DFT results

We ran HISS on Ti₃TaGe₂Si₆ (C222) and found that its density of states within about 0.4 eV of the Fermi level is 0.201 states/eV per atom.

When a neutral plutonium-site vacancy (V_{Pu}) in Pu₂O₃ (P3̄m1) (supercell of 30 atoms) is calculated with GGA-PBEsol (remark: doubtful), the density of states within about 0.4 eV of the Fermi level is 1.651 states/eV per atom and the spin polarisation near the Fermi level is 100 %.